Simulation summary

r2SCAN+rVV10 run on TiSi(110) on MgMoN2(0001) finished: shortest distance across = 2.44 Å, interface dipole = 0.68 eV
r2SCAN+rVV10 run on PbBi2Te2S2 bilayer finished: normal stiffness = 32.0 GPa/nm, shear stiffness = 13.5 GPa/nm, gap between the layers' outermost nuclei = 3.170 Å
r2SCAN+rVV10 run on Cu3Au(111) deposited on C(0001) (graphite type) finished: spacing = 3.53 Å
r2SCAN+rVV10 with HSE06 band edges run on BaO(100)/NaLuS2(10-14) heterojunction finished: valence offset (film less substrate) = -1.46 eV, conduction offset (film less substrate) = -1.49 eV
r2SCAN+rVV10 run on In(101) deposited on B-type pentoxide-structured Nb2O5(111) (remark: this method failed a lab check: a work of adhesion's change between two substrates) finished: work of separation = 0.49 J/m², work of adhesion (at most twice the metal's surface energy) = 0.49 J/m², contact angle = 93 degrees
r²SCAN run on a-Zr0.8Si0.2O2 in contact with GaN (remark: a learned potential made the glass) finished: insulator density = 4.483 g/cm³, insulator's optical permittivity = 3.846
r²SCAN run on crystalline HfZrC2 gate electrode on a-HfO2, with 7 O/nm² at the interface (remark: a learned potential made the glass) finished: work function of the parted electrode = 5.135 eV
r2SCAN+rVV10 run on InTeI bilayer finished: work of separation = 0.20 J/m², shear stiffness = 8.9 GPa/nm, gap between the layers' outermost nuclei = 2.390 Å
r²SCAN run on largely disordered TcY gate electrode on a-ZrO2, with 2 O/nm² at the interface (remark: a learned potential made the glass) finished: work function of the parted electrode = 3.281 eV, unrelaxed work of separation = 4.315 J/m²
r²SCAN run on TiPdGe on InAlAs2(110) finished: interface energy = 0.93 J/m²
r²SCAN run on crystalline W3Be gate electrode on a-ZrO2, with 2 O/nm² at the interface (remark: a learned potential made the glass) finished: work function of the parted electrode = 4.647 eV, unrelaxed work of separation = 3.473 J/m²
r2SCAN+rVV10 run on CaPdF6(01-12) on WS2(0001) finished: work of separation = 0.26 J/m², shortest distance across = 2.78 Å, interface dipole = 0.89 eV
r2SCAN+rVV10 run on ZrN(100) on HfSiO4(110) finished: shortest distance across = 2.21 Å, interface dipole = -1.87 eV
r²SCAN run on LaGe deposited on Ge(110) finished: interface energy = 0.49 J/m²
r2SCAN+rVV10 with HSE06 band edges run on Ba3SiO5(112)/Gd2O3(110) heterojunction (remark: 4f levels left out) finished: valence offset (film less substrate) = 1.08 eV, conduction offset (film less substrate) = 0.62 eV
r2SCAN+rVV10 with HSE06 band edges run on film of PrMg(111) on InSe(0001) (P-6m2) (remark: this method failed a lab check: a barrier's change between two metals on one substrate; 4f levels left out) finished: electron barrier = 0.53 eV, hole barrier = 0.57 eV
HSE06 + spin-orbit coupling run on InGaSb (50% In)–InAlSb (43.75% In) heterointerface, pseudomorphic on In0.5Ga0.5Sb(001) finished: electron barrier from the first layer into the second = 0.623 eV, hole barrier from the first layer into the second = 0.256 eV, theoretical first layer's gap = 0.241 eV, theoretical second layer's gap = 1.120 eV
r2SCAN+rVV10 run on cubic GeTe(110) on AlInN2(100) [wurtzite (11-20)] finished: work of separation = 1.19 J/m², shortest distance across = 1.84 Å, interface dipole = 0.40 eV
HSE06 + spin-orbit coupling run on Si–Ge heterointerface, pseudomorphic on Si0.75Ge0.25(001) finished: electron barrier from the first layer into the second = 0.548 eV, hole barrier from the first layer into the second = -0.926 eV, theoretical first layer's gap = 0.961 eV, theoretical second layer's gap = 0.583 eV [observed: the interface of Si with Ge: conduction band offset = 0.24 eV (in size, 298 K, n-Ge on p-Si heterojunction, capacitance-voltage), valence band offset = 0.74 eV (in size, Ge grown on Si, not strain-free)]
r2SCAN+rVV10 with HSE06 band edges run on Fm-3m NdTe(100) on Ia-3 Sc2O3(100) (remark: this method failed a lab check: a barrier's change between two metals on one substrate; 4f levels left out) finished: electron barrier = 1.04 eV, hole barrier = 4.64 eV
r²SCAN run on crystalline Ta3Nb gate electrode on a-ZrO2, with 7 O/nm² at the interface (remark: a learned potential made the glass; this method failed its lab check) finished: effective work function = 3.734 eV
a dielectric-dependent hybrid + spin-orbit coupling run on KNb0.25Sb0.75O3/YGa0.25Lu0.75O3 on LaScO3(001) finished: hole barrier from the first layer into the second = -0.756 eV, theoretical first layer's gap = 2.636 eV, theoretical second layer's gap = 5.822 eV
r²SCAN run on Sc deposited on Ga2AsSb(110) finished: interface energy = -2.60 J/m²
r2SCAN+rVV10 run on GaP(110) on AgInTe2(110) finished: work of separation = 0.55 J/m², shortest distance across = 2.47 Å, interface dipole = 0.42 eV
r2SCAN+rVV10 with HSE06 band edges run on RuAl2(101)/TlF(100) heterojunction finished: valence offset (film less substrate) = 2.75 eV, conduction offset (film less substrate) = -0.15 eV
r²SCAN run on Zr3Si2 deposited on Ge(111) finished: interface energy = 0.14 J/m²
r2SCAN+rVV10 run on Ti8Se3(001) on CoAl(110) finished: work of separation = 3.15 J/m², shortest distance across = 2.18 Å, contact potential = -1.29 eV
r2SCAN+rVV10 with HSE06 band edges run on film of MnIr(101) on FeF2(101) (remark: this method failed a lab check: a barrier's change between two metals on one substrate) finished: electron barrier = 2.08 eV, hole barrier = 1.63 eV
HSE06 run on Al in place of Si at the interface of Y3Si5(0001) on Si(111), 1.3×10¹⁴ per cm² (remark: the reference site may not be converged; an idealized interface; the same calculation in r2SCAN failed its lab check) finished: segregation energy (from the interior of Si) = -1.08 eV, segregation energy (from the interior of Y3Si5) = 0.04 eV, partition energy (inside Y3Si5 less inside Si) = -1.12 eV
r2SCAN+rVV10 run on Ag(001) deposited on Si3N4(10−10) (β-silicon nitride type) finished: spacing = 1.97 Å
r2SCAN+rVV10 run on MgAg(100) on La2SiO5(100) finished: shortest distance across = 2.02 Å, interface dipole = 2.26 eV
r2SCAN+rVV10 with HSE06 band edges run on rhombohedral GeTe(11-20)/YF3(010) heterojunction finished: valence offset (film less substrate) = 6.13 eV, conduction offset (film less substrate) = -3.48 eV